DFT results

CaHfN2 in P4/nmm
functional: PET-OMat-S (machine-learned potential)
single-crystal elastic constant C44: 33.50 GPa
polycrystalline Poisson's ratio ν (Hill average): 0.381

Fr3CsBr4I4 in Amm2
functional: PET-MAD-S 1.6 (machine-learned potential)
remark: without LO-TO splitting
highest-frequency Γ mode without LO–TO splitting: 193 cm^-1

BaSrTaNbO7 in P1
functional: SG4
calculated bandgap: 4.35 eV

TiCo2Sn in I4/mmm
functional: PBEsol+DMFT
largest local d moment surviving at long times in the paramagnet: 0.557 Bohr magnetons
largest instantaneous d-shell moment m_inst: 1.593 Bohr magnetons
m*/m_band: 2.051

HfZrPd2 in Pmmm, lattice parameters set to HfZrAu2 values
functional: SCAN+rVV10
density of states within about 0.2 eV of the Fermi energy: 0.976 states/eV per atom
average vF: 4.550 10⁵ m/s

TaW3Mo3Al in R3, on the lattice of TaNb3Mo3Al
functional: optB86b-vdW
density of states within about 0.2 eV of the Fermi energy: 0.827 states/eV per atom

ZrMoSe4 in Pmmn
functional: r2SCAN
density of states within about 0.4 eV of the Fermi energy: 0.536 states/eV per atom

Li2Ba2ZrS5 in C2/m, under biaxial strain of -1% in the (001) plane
functional: r2SCAN
lattice parameter along the a axis: 13.52 angstrom
b-axis length: 3.988 angstrom
unit-cell parameter c: 9.755 angstrom
density: 3.860 g/cm3
nearest-neighbor distance averaged over all atoms: 2.547 angstrom
shortest Zr–neighbor distance in the first coordination shell: 2.536 angstrom